Compound & Symmetry & Case & Method & Remark & Result \\
\hline
TaNi₂Si₂ & #139 & - & SevenNet-l3i5 (machine-learned potential) & - & formation energy -0.51 eV/atom \\
Au₂InBi & #47 & - & DFT-r2SCAN & - & density of states within about 0.2 eV of the Fermi level 0.410 states/eV per atom; mean Fermi velocity 10.91 10⁵ m/s \\
La2Y3LuO9 & P3m1 & -1.2% uniaxial strain along [0001] & DFT-r2SCAN & - & mean transverse strain 0.315 % \\
LaZnGa₃ & #119 & [100], [001] shear strain component = +5.4% & rSCAN & - & calculated band gap 0.00 eV \\
Ti3CrC4 & R-3m & - & DFT (LDA) & - & density of states within about 0.2 eV of the Fermi level 0.350 states/eV per atom; largest spin moment on one atom 0.000 μB \\
VCr₂CoRh₄ & #139 & at 6 gigapascals & DFT-PBEsol & doubtful & volume 12.3 Å³/atom \\
Li₂MgSnS₄ & #82 & - & DFT-r2SCAN & - & hole mass (harmonic mean over directions) 0.851 m_e \\
K₂Cd & #191 & - & BLYP & - & density of states within about 0.2 eV of the Fermi level 0.809 states/eV per atom; mean Fermi velocity 5.243 10⁵ m/s \\